BiSnO2Cl (space group I4mm) was studied in r2SCAN+rVV10, where its density equals 7.05 g/cm³, its energy above competing phases equals 45 meV/atom and its cohesive energy equals 4.07 eV/atom.